## aqueous [AsCl(OH)2], trigonal pyramidal, singlet
ωB97M-V/SMD//B3LYP-D4 with no outer waters results
Wiberg bond order from As to Cl: 0.76
Wiberg bond order from As to hydroxide: 0.85